DFT results

Task: estimate the r2SCAN result for laurite (ruthenium(IV) sulfide) (biaxially strained by +1.5% in the (001) plane).
Answer: computed smallest direct gap 1.169 eV
Measurements on unstrained RuS2 (Pa-3) find a smallest direct gap of 1.85 eV.